Crystal  Case  Theory  Remark  Result
low-density a-InGaZnO<sub>4</sub> model with ρ = 5.53 g·cm⁻³  O atom (neighbours Zn at 1.91 Å (which has 5 O), Zn at 1.95 Å (5 O), In at 2.19 Å (6 O), In at 2.49 Å (5 O)), quenched sample no. 7, free of defects, convolved with a 1 eV broadening function, energies calibrated on the observed peak of ZnO  r²SCAN with half a core hole  such values missed their lab check; a learned potential made the glass  X-ray absorption onset E<sub>onset</sub> at the O K edge (0.25 Mb criterion) 531.38 eV; O K-edge XAS centroid (528–548 eV) 538.65 eV; X-ray absorption peak energy E<sub>p</sub> (O K edge, 1st of 4 peaks) 534.4 eV; photon energy of O K-edge absorption peak 2 of 4 538.4 eV; E<sub>peak</sub> (O K-edge absorption, peak 3 of 4) 541.5 eV; energy of the 4th of 4 peaks in the oxygen K-edge X-ray absorption spectrum 547.2 eV
non-crystalline In–Ga–Zn oxide with [In]:[Ga]:[Zn] = 1:4:1  O atom (neighbours Ga at 1.82 Å (which has 4 O), Ga at 1.85 Å (4 O), Zn at 2.02 Å (5 O)), quenched sample no. 6, free of defects, convolved with a 1 eV broadening function, energies calibrated on the observed peak of ZnO  LAK with a full core hole on r²SCAN geometries  such values missed their lab check; a learned potential made the glass  X-ray absorption onset E<sub>onset</sub> at the O K edge (0.25 Mb criterion) 532.53 eV; O K-edge XAS centroid (528–548 eV) 538.96 eV; X-ray absorption peak energy E<sub>p</sub> (O K edge, 1st of 2 peaks) 534.4 eV; photon energy of O K-edge absorption peak 2 of 2 538.0 eV
amorphous In-Ga oxide (In:Ga = 1:2)  O atom (neighbours Ga at 1.85 Å (which has 4 O), Ga at 1.87 Å (4 O), Ga at 1.91 Å (4 O); 2.35 Å from the defect) at an O vacancy (charge +2; the missing O was bonded to 4 Ga; nearest metals Ga at 2.1 Å, Ga at 2.1 Å, Ga at 2.1 Å, Ga at 2.2 Å and Ga at 3.3 Å), 1 eV broadening, energy scale calibrated to ZnO's measured peak  r²SCAN with a full core hole  such values missed their lab check; a learned potential made the glass  X-ray absorption onset E<sub>onset</sub> at the O K edge (0.25 Mb criterion) 532.76 eV; O K-edge XAS centroid (528–548 eV) 538.99 eV; X-ray absorption peak energy E<sub>p</sub> (O K edge, 1st of 4 peaks) 534.0 eV; photon energy of O K-edge absorption peak 2 of 4 536.0 eV; E<sub>peak</sub> (O K-edge absorption, peak 3 of 4) 539.2 eV; energy of the 4th of 4 peaks in the oxygen K-edge X-ray absorption spectrum 542.0 eV
a-GaZnO (Ga:Zn = 1:2)  O atom (neighbours Zn at 1.91 Å (which has 4 O), Ga at 1.95 Å (5 O), Zn at 2.01 Å (4 O), Zn at 2.02 Å (5 O)), quenched sample no. 4, free of defects, convolved with a 1 eV broadening function, energies calibrated on the observed peak of ZnO  r²SCAN with half a core hole  such values missed their lab check; a learned potential made the glass  X-ray absorption onset E<sub>onset</sub> at the O K edge (0.25 Mb criterion) 532.69 eV; O K-edge XAS centroid (528–548 eV) 539.43 eV; X-ray absorption peak energy E<sub>p</sub> (O K edge, 1st of 4 peaks) 534.6 eV; photon energy of O K-edge absorption peak 2 of 4 538.3 eV; E<sub>peak</sub> (O K-edge absorption, peak 3 of 4) 541.3 eV; energy of the 4th of 4 peaks in the oxygen K-edge X-ray absorption spectrum 544.1 eV
amorphous In-Ga-Zn oxide (In:Ga:Zn = 1:3:2)  O atom (neighbours Ga at 1.80 Å (which has 5 O), Zn at 2.00 Å (5 O), In at 2.12 Å (5 O); 3.04 Å from the defect) at an O vacancy (charge +2; the missing O was bonded to 2 Ga and 1 Zn; nearest metals Ga at 1.9 Å, Zn at 2.1 Å, Ga at 2.6 Å, Ga at 3.2 Å and Zn at 3.3 Å), 1 eV broadening, energy scale calibrated to ZnO's measured peak  r²SCAN with a full core hole  such values missed their lab check; a learned potential made the glass  X-ray absorption onset E<sub>onset</sub> at the O K edge (0.25 Mb criterion) 531.51 eV; O K-edge XAS centroid (528–548 eV) 538.39 eV; X-ray absorption peak energy E<sub>p</sub> (O K edge, 1st of 2 peaks) 535.2 eV; photon energy of O K-edge absorption peak 2 of 2 539.3 eV
non-crystalline In–Ga–Zn oxide with [In]:[Ga]:[Zn] = 3:2:1  O atom (of a hydroxyl; neighbours Ga at 1.88 Å (which has 4 O), Zn at 2.07 Å (5 O); H at 0.969 Å; 0.97 Å from the defect) at interstitial H (charge +1; as a hydroxyl; nearest metals Ga at 2.4 Å, Zn at 2.5 Å, Ga at 2.8 Å, Zn at 2.9 Å and Ga at 3.1 Å), broadening = 1 eV, energy calibrated to expt. ZnO peak  r²SCAN with a full core hole  such values missed their lab check; a learned potential made the glass  X-ray absorption onset E<sub>onset</sub> at the O K edge (0.25 Mb criterion) 533.84 eV; O K-edge XAS centroid (528–548 eV) 539.23 eV; X-ray absorption peak energy E<sub>p</sub> (O K edge, 1st of 2 peaks) 536.1 eV; photon energy of O K-edge absorption peak 2 of 2 539.6 eV
a-GaZnO (Ga:Zn = 1:5)  O atom (neighbours Zn at 2.01 Å (which has 4 O), Zn at 2.01 Å (4 O), Zn at 2.02 Å (4 O), Zn at 2.06 Å (4 O)), quenched sample no. 4, free of defects, convolved with a 1 eV broadening function, energies calibrated on the observed peak of ZnO  r²SCAN with a full core hole  such values missed their lab check; a learned potential made the glass  X-ray absorption onset E<sub>onset</sub> at the O K edge (0.25 Mb criterion) 532.13 eV; O K-edge XAS centroid (528–548 eV) 538.27 eV; X-ray absorption peak energy E<sub>p</sub> (O K edge, 1st of 2 peaks) 534.4 eV; photon energy of O K-edge absorption peak 2 of 2 544.2 eV
a-InGaO (In:Ga = 2:1)  O atom (neighbours Ga at 1.91 Å (which has 5 O), In at 2.04 Å (5 O), In at 2.07 Å (5 O); 3.92 Å from the defect) at an O vacancy (charge +2; the missing O was bonded to 3 In and 1 Ga; nearest metals Ga at 1.8 Å, In at 2.1 Å, In at 2.1 Å, In at 2.6 Å and Ga at 3.8 Å), broadening = 1 eV, energy calibrated to expt. ZnO peak  r²SCAN with half a core hole  such values missed their lab check; a learned potential made the glass; includes a lasting rearrangement of the glass  X-ray absorption onset E<sub>onset</sub> at the O K edge (0.25 Mb criterion) 531.60 eV; O K-edge XAS centroid (528–548 eV) 538.80 eV; X-ray absorption peak energy E<sub>p</sub> (O K edge, 1st of 4 peaks) 534.1 eV; photon energy of O K-edge absorption peak 2 of 4 537.0 eV; E<sub>peak</sub> (O K-edge absorption, peak 3 of 4) 539.6 eV; energy of the 4th of 4 peaks in the oxygen K-edge X-ray absorption spectrum 544.0 eV
a-InZnO (In:Zn = 1:2)  O atom (neighbours Zn at 1.86 Å (which has 3 O), Zn at 1.90 Å (4 O), Zn at 1.94 Å (4 O); 3.28 Å from the defect) at an O vacancy (charge 0; the missing O was bonded to 1 In and 3 Zn; nearest metals In at 1.3 Å, Zn at 1.7 Å, Zn at 2.4 Å, Zn at 2.6 Å and Zn at 3.5 Å), broadening = 1 eV, energy calibrated to expt. ZnO peak  LAK with a full core hole on r²SCAN geometries  such values missed their lab check; a learned potential made the glass  X-ray absorption onset E<sub>onset</sub> at the O K edge (0.25 Mb criterion) 531.09 eV; O K-edge XAS centroid (528–548 eV) 538.35 eV; X-ray absorption peak energy E<sub>p</sub> (O K edge, 1st of 3 peaks) 536.6 eV; photon energy of O K-edge absorption peak 2 of 3 541.6 eV; E<sub>peak</sub> (O K-edge absorption, peak 3 of 3) 545.5 eV
a-InZnO (In:Zn = 1:1)  O atom (neighbours Zn at 1.93 Å (which has 4 O), Zn at 2.05 Å (5 O), Zn at 2.05 Å (6 O), In at 2.12 Å (6 O)), quenched sample no. 6, free of defects, convolved with a 1 eV broadening function, energies calibrated on the observed peak of ZnO  r²SCAN with half a core hole  such values missed their lab check; a learned potential made the glass  X-ray absorption onset E<sub>onset</sub> at the O K edge (0.25 Mb criterion) 531.76 eV; O K-edge XAS centroid (528–548 eV) 538.87 eV; X-ray absorption peak energy E<sub>p</sub> (O K edge, 1st of 2 peaks) 535.1 eV; photon energy of O K-edge absorption peak 2 of 2 538.3 eV
amorphous In-Ga-Zn oxide (In:Ga:Zn = 2:2:1)  O atom (neighbours Zn at 1.91 Å (which has 4 O), Zn at 1.95 Å (5 O), In at 2.05 Å (5 O)), defect-free, quenched sample 5, rearranged to a lower form, 1 eV broadening, energy scale calibrated to ZnO's measured peak  r²SCAN with half a core hole  such values missed their lab check; a learned potential made the glass  X-ray absorption onset E<sub>onset</sub> at the O K edge (0.25 Mb criterion) 530.78 eV; O K-edge XAS centroid (528–548 eV) 538.55 eV; X-ray absorption peak energy E<sub>p</sub> (O K edge, 1st of 5 peaks) 532.2 eV; photon energy of O K-edge absorption peak 2 of 5 534.5 eV; E<sub>peak</sub> (O K-edge absorption, peak 3 of 5) 536.3 eV; energy of the 4th of 5 peaks in the oxygen K-edge X-ray absorption spectrum 541.3 eV
a-GaZnO (Ga:Zn = 2:1)  O atom (neighbours Ga at 1.80 Å (which has 4 O), Zn at 1.92 Å (4 O), Zn at 1.93 Å (5 O)), quenched sample no. 2, free of defects, convolved with a 1 eV broadening function, energies calibrated on the observed peak of ZnO  r²SCAN with a full core hole  such values missed their lab check; a learned potential made the glass  X-ray absorption onset E<sub>onset</sub> at the O K edge (0.25 Mb criterion) 532.11 eV; O K-edge XAS centroid (528–548 eV) 538.57 eV; X-ray absorption peak energy E<sub>p</sub> (O K edge, 1st of 2 peaks) 538.1 eV; photon energy of O K-edge absorption peak 2 of 2 546.6 eV
amorphous In-Ga-Zn oxide (In:Ga:Zn = 2:1:3)  O atom (neighbours Ga at 1.88 Å (which has 4 O), In at 2.18 Å (5 O), In at 2.25 Å (4 O), In at 2.34 Å (5 O); 2.6 Å from the defect) at an O vacancy (charge 0; the missing O was bonded to 3 In; nearest metals In at 1.9 Å, In at 2.0 Å, In at 2.6 Å, Ga at 2.7 Å and Ga at 3.2 Å), 1 eV broadening, energy scale calibrated to ZnO's measured peak  r²SCAN with a full core hole  such values missed their lab check; a learned potential made the glass  X-ray absorption onset E<sub>onset</sub> at the O K edge (0.25 Mb criterion) 531.46 eV; O K-edge XAS centroid (528–548 eV) 538.36 eV; X-ray absorption peak energy E<sub>p</sub> (O K edge, 1st of 4 peaks) 533.3 eV; photon energy of O K-edge absorption peak 2 of 4 536.2 eV; E<sub>peak</sub> (O K-edge absorption, peak 3 of 4) 539.4 eV; energy of the 4th of 4 peaks in the oxygen K-edge X-ray absorption spectrum 545.7 eV
a-InZnO (In:Zn = 2:1)  O atom (neighbours Zn at 2.00 Å (which has 4 O), Zn at 2.01 Å (4 O), In at 2.15 Å (6 O), Zn at 2.20 Å (5 O)), quenched sample no. 2, free of defects, convolved with a 1 eV broadening function, energies calibrated on the observed peak of ZnO  LAK with a full core hole on r²SCAN geometries  such values missed their lab check; a learned potential made the glass  X-ray absorption onset E<sub>onset</sub> at the O K edge (0.25 Mb criterion) 531.71 eV; O K-edge XAS centroid (528–548 eV) 538.21 eV; X-ray absorption peak energy E<sub>p</sub> (O K edge, 1st of 4 peaks) 533.7 eV; photon energy of O K-edge absorption peak 2 of 4 537.9 eV; E<sub>peak</sub> (O K-edge absorption, peak 3 of 4) 541.2 eV; energy of the 4th of 4 peaks in the oxygen K-edge X-ray absorption spectrum 546.3 eV
amorphous In-Ga-Zn oxide (In:Ga:Zn = 2:1:2)  O atom (neighbours Zn at 1.99 Å (which has 4 O), In at 2.18 Å (4 O), In at 2.24 Å (5 O), In at 2.31 Å (6 O)), defect-free, quenched sample 6, 1 eV broadening, energy scale calibrated to ZnO's measured peak  LAK with a full core hole on r²SCAN geometries  such values missed their lab check; a learned potential made the glass  X-ray absorption onset E<sub>onset</sub> at the O K edge (0.25 Mb criterion) 531.74 eV; O K-edge XAS centroid (528–548 eV) 537.97 eV; X-ray absorption peak energy E<sub>p</sub> (O K edge, 1st of 2 peaks) 533.2 eV; photon energy of O K-edge absorption peak 2 of 2 535.7 eV
amorphous In-Ga-Zn oxide (In:Ga:Zn = 1:1:2)  O atom (of a hydroxyl; neighbours Zn at 2.10 Å (which has 4 O), In at 2.18 Å (6 O), In at 2.35 Å (5 O); H at 0.996 Å; 1.0 Å from the defect) at interstitial H (charge +1; as a hydroxyl; nearest metals Zn at 2.2 Å, Zn at 2.5 Å, In at 2.6 Å, In at 2.8 Å and In at 2.8 Å), 1 eV broadening, energy scale calibrated to ZnO's measured peak  r²SCAN with a full core hole  such values missed their lab check; a learned potential made the glass  X-ray absorption onset E<sub>onset</sub> at the O K edge (0.25 Mb criterion) 533.34 eV; O K-edge XAS centroid (528–548 eV) 539.10 eV; X-ray absorption peak energy E<sub>p</sub> (O K edge, 1st of 3 peaks) 536.7 eV; photon energy of O K-edge absorption peak 2 of 3 538.4 eV; E<sub>peak</sub> (O K-edge absorption, peak 3 of 3) 546.1 eV
non-crystalline In–Ga–Zn oxide with [In]:[Ga]:[Zn] = 5:1:3  O atom (neighbours Ga at 1.90 Å (which has 4 O), Zn at 1.91 Å (4 O), In at 2.13 Å (6 O), Ga at 2.25 Å (5 O)), quenched sample no. 6, free of defects, convolved with a 1 eV broadening function, energies calibrated on the observed peak of ZnO  r²SCAN with a full core hole  such values missed their lab check; a learned potential made the glass  X-ray absorption onset E<sub>onset</sub> at the O K edge (0.25 Mb criterion) 532.57 eV; O K-edge XAS centroid (528–548 eV) 538.63 eV; X-ray absorption peak energy E<sub>p</sub> (O K edge, 1st of 2 peaks) 534.5 eV; photon energy of O K-edge absorption peak 2 of 2 537.4 eV
amorphous In-Ga-Zn oxide (In:Ga:Zn = 1:2:1)  O atom (neighbours In at 2.12 Å (which has 5 O), In at 2.18 Å (5 O), In at 2.19 Å (5 O), In at 2.23 Å (6 O); 2.71 Å from the defect) at an O vacancy (charge +2; the missing O was bonded to 2 In, 1 Ga and 1 Zn; nearest metals In at 2.3 Å, In at 2.5 Å, Ga at 2.5 Å, Zn at 2.5 Å and In at 3.3 Å), 1 eV broadening, energy scale calibrated to ZnO's measured peak  r²SCAN with half a core hole  such values missed their lab check; a learned potential made the glass  X-ray absorption onset E<sub>onset</sub> at the O K edge (0.25 Mb criterion) 531.18 eV; O K-edge XAS centroid (528–548 eV) 538.24 eV; X-ray absorption peak energy E<sub>p</sub> (O K edge, 1st of 2 peaks) 533.9 eV; photon energy of O K-edge absorption peak 2 of 2 541.1 eV
a-GaZnO (Ga:Zn = 5:1)  random O atom, non-defective  r²SCAN with a full core hole  such values missed their lab check; a learned potential made the glass  average O K-edge XAS onset for the 6 atoms with 3 Ga and 1 Zn nearest neighbors (σ<sub>abs</sub> = 0.25 Mb, 1 eV broadening, calibrated against the measured peak of ZnO) 533.03 eV; O K-edge XAS centroid (528–548 eV, 1 eV broadening, calibrated to the measured ZnO peak, averaged over 64 sites) 538.84 eV; lowest O K-edge XAS centroid among 64 sites (528–548 eV window, 1 eV broadening, aligned to the experimental peak of ZnO) 538.13 eV; highest of 64 site-resolved oxygen K-edge absorption centroids (taken from 528 to 548 eV, spectra broadened by 1 eV and calibrated to the experimental ZnO peak) 539.67 eV; 1σ scatter in the centre of gravity of the oxygen K-edge absorption among 64 sites 0.26 eV; site-averaged O K-edge NEXAFS centroid for the 27 atoms with a first coordination shell of 2 Ga and 1 Zn (528–548 eV window, 1 eV broadening, calibrated to the experimental peak position of ZnO) 538.78 eV
amorphous In-Ga oxide (In:Ga = 1:5)  O atom (neighbours Ga at 1.86 Å (which has 4 O), Ga at 1.94 Å (6 O), In at 2.13 Å (6 O)), defect-free, quenched sample 8, 1 eV broadening, energy scale calibrated to ZnO's measured peak  r²SCAN with a full core hole  such values missed their lab check; a learned potential made the glass  X-ray absorption onset E<sub>onset</sub> at the O K edge (0.25 Mb criterion) 532.03 eV; O K-edge XAS centroid (528–548 eV) 538.81 eV; X-ray absorption peak energy E<sub>p</sub> (O K edge, 1st of 3 peaks) 534.0 eV; photon energy of O K-edge absorption peak 2 of 3 538.0 eV; E<sub>peak</sub> (O K-edge absorption, peak 3 of 3) 544.2 eV
amorphous In-Ga-Zn oxide (In:Ga:Zn = 2:3:1)  O atom (of a hydroxyl; neighbours Ga at 1.88 Å (which has 5 O), In at 2.21 Å (6 O); H at 0.971 Å; 0.97 Å from the defect) at interstitial H (charge +1; as a hydroxyl; nearest metals Ga at 2.4 Å, In at 2.4 Å, Zn at 2.5 Å, Ga at 2.6 Å and Ga at 2.9 Å), 1 eV broadening, energy scale calibrated to ZnO's measured peak  r²SCAN with a full core hole  such values missed their lab check; a learned potential made the glass  X-ray absorption onset E<sub>onset</sub> at the O K edge (0.25 Mb criterion) 533.82 eV; O K-edge XAS centroid (528–548 eV) 539.41 eV; X-ray absorption peak energy E<sub>p</sub> (O K edge, 1st of 3 peaks) 536.4 eV; photon energy of O K-edge absorption peak 2 of 3 539.3 eV; E<sub>peak</sub> (O K-edge absorption, peak 3 of 3) 543.2 eV
non-crystalline In–Ga–Zn oxide with [In]:[Ga]:[Zn] = 10:1:1  O atom (of a hydroxyl; neighbours In at 2.14 Å (which has 5 O), In at 2.20 Å (6 O); H at 0.977 Å; 0.98 Å from the defect) at interstitial H (charge +1; as a hydroxyl; nearest metals In at 2.6 Å, Ga at 2.7 Å, In at 2.7 Å, In at 3.3 Å and In at 3.4 Å), broadening = 1 eV, energy calibrated to expt. ZnO peak  r²SCAN with half a core hole  such values missed their lab check; a learned potential made the glass; includes a lasting rearrangement of the glass  X-ray absorption onset E<sub>onset</sub> at the O K edge (0.25 Mb criterion) 532.88 eV; O K-edge XAS centroid (528–548 eV) 539.62 eV; X-ray absorption peak energy E<sub>p</sub> (O K edge, 1st of 3 peaks) 537.1 eV; photon energy of O K-edge absorption peak 2 of 3 539.3 eV; E<sub>peak</sub> (O K-edge absorption, peak 3 of 3) 545.4 eV
non-crystalline In–Ga–Zn oxide with [In]:[Ga]:[Zn] = 2:1:1  O atom (neighbours Ga at 1.84 Å (which has 4 O), Ga at 1.90 Å (4 O), In at 2.14 Å (5 O); 2.1 Å from the defect) at an O vacancy (charge +2; the missing O was bonded to 1 In, 2 Ga and 1 Zn; nearest metals In at 1.9 Å, Ga at 2.2 Å, Zn at 2.2 Å, Ga at 2.3 Å and Zn at 2.9 Å), broadening = 1 eV, energy calibrated to expt. ZnO peak  LAK with a full core hole on r²SCAN geometries  such values missed their lab check; a learned potential made the glass  X-ray absorption onset E<sub>onset</sub> at the O K edge (0.25 Mb criterion) 531.72 eV; O K-edge XAS centroid (528–548 eV) 538.73 eV; X-ray absorption peak energy E<sub>p</sub> (O K edge, 1st of 4 peaks) 534.5 eV; photon energy of O K-edge absorption peak 2 of 4 537.4 eV; E<sub>peak</sub> (O K-edge absorption, peak 3 of 4) 539.2 eV; energy of the 4th of 4 peaks in the oxygen K-edge X-ray absorption spectrum 542.7 eV
amorphous In-Ga oxide (In:Ga = 3:1)  mean spectrum of 8 random O atoms, defect-free, quenched sample 8, 1 eV broadening, energy scale calibrated to ZnO's measured peak  LAK with a full core hole on r²SCAN geometries  such values missed their lab check; a learned potential made the glass  X-ray absorption onset E<sub>onset</sub> at the O K edge (0.25 Mb criterion) 531.65 eV; O K-edge XAS centroid (528–548 eV) 538.46 eV; X-ray absorption peak energy E<sub>p</sub> (O K edge, 1st of 2 peaks) 533.8 eV; photon energy of O K-edge absorption peak 2 of 2 539.1 eV
a-GaZnO (Ga:Zn = 1:1)  O atom (neighbours Ga at 1.83 Å (which has 4 O), Ga at 1.83 Å (4 O), Zn at 1.99 Å (4 O)), quenched sample no. 4, free of defects, convolved with a 1 eV broadening function, energies calibrated on the observed peak of ZnO  LAK with a full core hole on r²SCAN geometries  such values missed their lab check; a learned potential made the glass  X-ray absorption onset E<sub>onset</sub> at the O K edge (0.25 Mb criterion) 532.57 eV; O K-edge XAS centroid (528–548 eV) 538.89 eV; X-ray absorption peak energy E<sub>p</sub> (O K edge, 1st of 2 peaks) 535.6 eV; photon energy of O K-edge absorption peak 2 of 2 539.1 eV